Computed values

compound & symmetry & method & CB effective mass m$_e$* at 2° from the a* direction [m0] & electron m* (∥ b) [m0] & m$_e$* (2° from [001]) [m0] \\
\hline
Ag$_2$Ga$_2$TeSe$_3$ & C2, no. 5 & r2SCAN+rVV10 & 0.095 & 0.11 & 0.11 \\